Task: estimate the DFT-r2SCAN result for an O atom (bonded to 2 In and 1 Ga; 3.21 Å from the defect) at interstitial H (charge +1; as a hydroxyl; nearest metals In at 2.7 Å, In at 2.8 Å, Zn at 2.9 Å, In at 3.2 Å and In at 3.6 Å) in a-InGaZnO4 at a low density of 4.75 g/cm³ (remark: such values missed their lab check; a learned potential made the glass; includes a lasting rearrangement of the glass).
Answer: ¹⁷O QCC (C_Q) 4.02 MHz and asymmetry parameter η of the electric field gradient tensor 0.31